{"compound": "H2InIBr4", "space_group": "P1", "method": "r2SCAN+D3(BJ)", "heat of formation [eV atom⁻¹]": -0.70}
{"compound": "Mn2InAl", "space_group": "P4/mmm", "system": "on the lattice of Mn2InGa", "method": "DFT-PBEsol", "nearest-neighbor distance averaged over all atoms [Å]": 2.634, "⟨d_NN⟩ (Al site, 12-fold coordination) [Å]": 2.654}
{"compound": "ordered W0.5Mo0.5Ru", "space_group": "Cmmm, #65", "system": "on the lattice of WMoPt2", "method": "DFT-r2SCAN", "nearest-neighbor distance averaged over all atoms [Å]": 2.712, "⟨d_NN⟩ (Ru site, 12-fold coordination) [Å]": 2.784}
{"compound": "Co2RuSn", "space_group": "Fm-3m, #225", "method": "PBEsol+DMFT", "largest long-lived d-shell local moment in the paramagnetic state [μ_B]": 0.980, "largest unscreened (instantaneous) d-shell local moment [μ_B]": 1.650, "effective mass enhancement": 2.699}
{"compound": "Ta2AgPt5", "space_group": "P4/mmm, #123", "method": "DFT-PBEsol", "remark": "without LO-TO splitting", "highest phonon wavenumber at q = 0 (without LO–TO splitting) [cm^-1]": 190}
{"compound": "IrAgCu2", "space_group": "P4/mmm, #123", "system": "at 10 GPa", "method": "MVS", "D(E) averaged from about 0.2 eV below to about 0.2 eV above E_F [states/eV per atom]": 0.788, "average band velocity magnitude at E_F [10⁵ m/s]": 3.838}
{"compound": "Ga2SSe2", "space_group": "Imm2, #44", "method": "TASK", "calculated E_g (direct) [eV]": 2.717}
{"compound": "LaSiAl3", "space_group": "I4mm, #107", "method": "DFT-PBEsol", "ρλ figure of merit for basal-plane transport [10⁻¹⁶ Ω m²]": 16.87, "ρλ along the c-axis [10⁻¹⁶ Ω m²]": 11.20, "Voigt-Reuss-Hill Poisson ratio ν_VRH": 0.330, "longitudinal sound velocity v_l (polycrystalline) [km s⁻¹]": 5.412, "v_t (polycrystal) [km s⁻¹]": 2.727, "Debye temperature derived from elastic moduli [K]": 336.8}
{"compound": "Zr2TaNbGe2", "space_group": "Immm, #71", "method": "DFT-HSE06", "heat of formation [eV atom⁻¹]": -0.80}
{"compound": "HfPdAgAl", "space_group": "F-43m, #216", "method": "DFT (LDA)", "B_0 [GPa]": 165}
{"compound": "CaCuN", "space_group": "P42/mmc", "method": "r2SCANh", "calculated band gap [eV]": 1.23}
{"compound": "Rb4AlGa3Si2Ge2", "space_group": "Imm2", "system": "+2.4% uniaxial strain along [001]", "method": "PET-MAD-S 1.6+D3(BJ) (machine-learned potential)", "remark": "without LO-TO splitting", "highest phonon wavenumber at q = 0 (without LO–TO splitting) [cm^-1]": 431}
{"compound": "AgCd2GaSe3S", "space_group": "Cm", "method": "HISS", "remark": "doubtful: it includes the strain energy of another functional's geometry", "alloy formation enthalpy from the I-42m parent compounds AgCd2GaS4 and AgCd2GaSe4 [meV per atom]": 3.396}
{"compound": "CsRbLiInH6", "space_group": "P3m1, #156", "method": "DFT-PBEsol", "calculated band gap [eV]": 1.47}
{"compound": "CdHg3Zn4S8", "space_group": "P3m1, #156", "method": "DFT-PBEsol", "effective mass of electrons [m_e]": 0.07}
{"compound": "PdNi2InSb", "space_group": "P3m1, #156", "system": "at 10 GPa", "method": "DFT-PBEsol", "remark": "without LO-TO splitting", "highest phonon wavenumber at q = 0 (without LO–TO splitting) [cm^-1]": 306}
{"compound": "CdHgZnSe3", "space_group": "Cm, #8", "method": "Stillinger-Weber (force field)", "remark": "without LO-TO splitting", "highest phonon wavenumber at q = 0 (without LO–TO splitting) [cm^-1]": 309}
{"compound": "BaAg2Br8", "space_group": "I422, #97", "method": "DFT-HSE06", "remark": "doubtful: the run may have ended in a false, metastable or unconverged electronic or spin state", "calculated E_g (direct) [eV]": 0.170}
{"compound": "Ti3Pt", "space_group": "P63/mmc, #194", "method": "TM", "D(E) averaged from about 0.2 eV below to about 0.2 eV above E_F [states/eV per atom]": 1.242}
{"compound": "TiTa4Mo", "space_group": "C2/m, #12", "system": "-1.5% uniaxial strain along [100]", "method": "EAM (force field)", "remark": "without LO-TO splitting", "highest phonon wavenumber at q = 0 (without LO–TO splitting) [cm^-1]": 242}
{"compound": "BaPd2As2", "space_group": "P4/mmm, #123", "method": "DFT-HSE06", "lowest zone-centre optic mode frequency (negative when imaginary) [cm^-1]": 76.52}
{"compound": "MnMoN2", "space_group": "P63/mmc", "method": "SevenNet-0 (machine-learned potential)", "remark": "not the ground state", "atomic volume [Å³/atom]": 9.9}
{"compound": "TiNi2", "space_group": "Fd-3m, #227", "system": "-1.6% uniaxial strain along [001]", "method": "DFT-HSE06", "remark": "without LO-TO splitting", "highest phonon wavenumber at q = 0 (without LO–TO splitting) [cm^-1]": 423}
{"compound": "InGaB2N4", "space_group": "R3m, #160", "method": "DFT-PBEsol", "remark": "without LO-TO splitting", "highest phonon wavenumber at q = 0 (without LO–TO splitting) [cm^-1]": 1170}
{"compound": "Mo2Pb3Sb", "space_group": "Fmm2, #42", "method": "PET-OMat-S (machine-learned potential)", "B_0 [GPa]": 92}
{"compound": "LiSc2AuO2Te2", "space_group": "P-4m2, #115", "method": "DFT-HSE06", "calculated E_g (direct) [eV]": 1.081}
{"compound": "Fe2CoPt3", "space_group": "P2/m, #10", "method": "DFT-r2SCAN", "calculated band gap [eV]": 0.00}
{"compound": "AlNbO4", "space_group": "F-43m", "method": "MS2", "calculated band gap [eV]": 5.38}
{"compound": "Ca2CdO3", "space_group": "P-3m1, #164", "method": "DFT-r2SCAN", "calculated band gap [eV]": 2.94}
{"compound": "TaZn2Al", "space_group": "P4/mmm, #123", "method": "PET-OMAD-S (machine-learned potential)", "remark": "without LO-TO splitting", "highest phonon wavenumber at q = 0 (without LO–TO splitting) [cm^-1]": 325}
{"compound": "CdIn2SiP4", "space_group": "I-42m", "method": "DFT-PBEsol", "remark": "doubtful", "one-third of the trace of the high-frequency dielectric tensor": 11.14, "directionally averaged long-wavelength refractive index": 3.337}
{"compound": "ZnAl2SiN4", "space_group": "Pm", "method": "GW (G0W0 from r2SCAN)", "calculated band gap [eV]": 4.36}